DFT results

With r2SCAN meta-GGA, we obtain for SmLaSb (P4/nmm, #129) (remark: 4f moments left out; the magnetic order is undecided) a maximum on-site magnetic moment of 0.20 μB, a magnetic polarization J of 0.05 T, an absolute value of the spin polarization at EF of 19 % and an energy by which FM order is favored over the best competing order of 5 meV per magnetic atom.

With r2SCAN meta-GGA, we obtain for CdAuHf (P-62m, #189) a maximum on-site magnetic moment of 0.20 μB, a magnetic polarization J of 0.08 T, an absolute value of the spin polarization at EF of 41 % and an energy by which FM order is favored over the best competing order of 6 meV per magnetic atom.

Calculations on Cr2H9N3 (R3m, #160) with r2SCAN+rVV10 yield a maximum on-site magnetic moment of 2.11 μB, a magnetic polarization J of 0.00 T and an energy by which FM order is favored over the best competing order of -272.9 meV per magnetic atom.

Calculations on CsFeF5 (P4/mmm) with r2SCAN+U yield a maximum on-site magnetic moment of 3.26 μB, a magnetic polarization J of 0.00 T and an energy by which FM order is favored over the best competing order of -90.2 meV per magnetic atom.